Simulation summary

CH3CH(CH3)OH(ads) → CH3CH(CH2)OH(ads) + H(ads) on Ru(0001) at a CH3 precoverage of 5.9 nm⁻², 1.02 nm² cell by RPBE//rev-vdW-DF2 → energy of the transition state less that on the clean surface, both relative to the gas 0.69 eV
cubic La2O3 (Ia-3), interstitial Pt by r2SCAN with HSE06 band edges (remark: a lower state may be missing; spin-orbit coupling matters here, and is left out; less sure for a partly filled d or f shell; r2SCAN misplaces the host's 4f levels; the host's gap may be too narrow) → transition level above valence band (+2/0) 2.07 eV, transition level below conduction band (+2/0) 2.86 eV